r²SCAN+rVV10 run on Sn2SiSe4 (#14) finished: average atomic basin volume of tin from Bader analysis = 26.1 Å^3, average atomic basin volume of silicon from Bader analysis = 8.0 Å^3, average atomic basin volume of selenium from Bader analysis = 34.2 Å^3